DFT results

## CaLa12Co6 in Im-3
r²SCAN results
formation energy: 0.0 eV/atom

## FrNa5As2 in Immm
r2SCAN shifted to the HSE06 gap with spin–orbit coupling results
refractive index at long wavelengths: 2.88
electronic permittivity: 8.30
refractive index at 589 nm: 2.95
birefringence at long wavelengths: 0.120
birefringence at 589 nm: 0.531
onset of direct absorption at 1 per μm: 0.44 eV

## La3ZnAl2 in P-3m1
r²SCAN results
permittivity at 633 nm (ε1): -0.55
permittivity at 633 nm (ε2): 23

## LiRhGeO4 in Imma
HSE06 results
theoretical least direct gap: 3.81 eV
theoretical band gap with spin-orbit coupling: 3.67 eV

## Ca2Cu3AgP4 in P-4m2
r²SCAN results
elastic constant (C11): 125 GPa
elastic constant (C12): 78.3 GPa
elastic constant (C13): 76.6 GPa
elastic constant (C33): 150 GPa
elastic constant (C44): 44.2 GPa
elastic constant (C66): 28.0 GPa

## MgPdAg2 in P4/mmm
r²SCAN results
permittivity at 633 nm (ε1): -14
permittivity at 633 nm (ε2): 8.5

## MgAuGa2 in Cmcm
r²SCAN results
states at the Fermi level per eV per atom of its element (Au 5d): 0.068
states at the Fermi level per eV per atom of its element (Ga 4s): 0.065
states at the Fermi level per eV per atom of its element (Ga 4p): 0.31

## Sr4RuNbO8 in Cmmm
r²SCAN results
nearest neighbours (Nb–O): 1.95 Å
nearest neighbours (Ru–O): 2.01 Å
nearest neighbours (Sr–O): 2.40 Å